Calculated properties

With transition-state theory on HSE06-D3(BJ)//r²SCAN+rVV10, we obtain for the reaction B(CH3)3(g) → B(CH3)2* + CH3* (dissociative adsorption) at the two atoms of one dimer (bare Si and bare Si) on otherwise passivated Si(001)-(2×1):H surface (A_cell = 2.36 nm²) (remark: r2SCAN+rVV10 missed its lab check on barriers) a lg(r/s⁻¹) per vacant site for reaction from the gas phase at 400 °C and 1 Torr of 2.7, a lg(r/s⁻¹) per vacant site for reaction from the gas phase at 600 °C and 1 Torr of 2.1, a lg(r/s⁻¹) per vacant site for reaction from the gas phase at 800 °C and 1 Torr of 1.8, a lg(r/s⁻¹) per vacant site for reaction from the gas phase at 1000 °C and 1 Torr of 1.6, a log10 of the rate constant (s⁻¹) for reaction from the adsorbed state at 400 °C of 11.5 and a log10 of the rate constant (s⁻¹) for reaction from the adsorbed state at 600 °C of 11.6.
With transition-state theory on r²SCAN+rVV10, we obtain for the reaction O-HfCl3* + H2O2 → O-HfCl2(OOH)* + HCl (co-reactant's ligand exchange; following O-H* + HfCl4 → O-HfCl3* + HCl; the grafted Hf is bonded to one O and one OH of the surface) on α-cristobalite SiO2(101) with 4.9 single silanols per nm² (1.63 nm² cell) (remark: this method missed its lab check on barriers; the products lie above the transition state) a log rate (base 10, s⁻¹ per free site) with the gas at 1 Torr as the initial state, at 200 °C of 2.2, a log rate (base 10, s⁻¹ per free site) with the gas at 1 Torr as the initial state, at 300 °C of 1.8, a log rate (base 10, s⁻¹ per free site) with the gas at 1 Torr as the initial state, at 400 °C of 1.5, a log10 of the rate constant in s⁻¹ from the adsorbed state at 100 °C of 1.1, a log10 of the rate constant in s⁻¹ from the adsorbed state at 200 °C of 3.4 and a log10 of the rate constant in s⁻¹ from the adsorbed state at 300 °C of 4.8.